Computed values

SCAN gives a neutral O vacancy (site 2 of 3) in SrPbHf2O6 in Imm2 (30-atom cell, from the pure elements) (remark: doubtful: it includes the strain energy of another functional's geometry) a formation enthalpy of 6.27 eV.
N12 predicts that a bismuth atom occupying a germanium lattice site in monoclinic Br2FGeRb in #11 (on 1 of 6 sublattice sites) has a total spin magnetic moment of the cell of 1 Bohr magnetons and a highest spin magnetic moment among all atomic sites of 0.397 Bohr magnetons.